[r2SCAN+rVV10] TiO2 anatase, (001) film clamped to the lattice of SrVO3, space group I41/amd (remark: not checked against measurements): ⟨Ti–X⟩ bond length = 1.953 Å, shortest Ti–X bond (X = any bonded atom) = 1.945 Å, effective CN of Ti atoms = 6, Δr_max(Ti) from the ideal site = 0.00 Å, Δr_max(O) from the ideal site = 0.02 Å
[r2SCAN+rVV10] rutile TiO2 with 1 Ba_Ti and 1 V_O per 16-f.u. cell, lowest arrangement found, stress-free, space group P1 (remark: not checked against measurements; the rutile cell is partly reconstructed; the rutile cell can't hold a distortion that may lower it): ⟨Ti–X⟩ bond length = 1.927 Å, shortest Ti–X bond (X = any bonded atom) = 1.735 Å, effective CN of Ti atoms = 5.2, Δr_max(Ti) from the ideal site = 1.93 Å, ⟨Ba–X⟩ bond length = 2.776 Å, shortest Ba–X bond (X = any bonded atom) = 2.505 Å